First-principles data

gas-phase abstraction SiH(N(CH3)2)3 + NH2 → SiH(N(CH2)(CH3))(N(CH3)2)2 + NH3 by ωB97X-D3(BJ) => N-H distance (new bond in the second product) 1.01 Å, N-H Mayer bond order (new bond in the second product) 1.00, Hirshfeld charge on the N in the second product -0.33 e